MgS (#131) by DD-RSH-CAM => calculated E_gap 2.85 eV
MoCoF7 (#4) by r2SCAN+U+rVV10 => heat of formation -2.47 eV atom⁻¹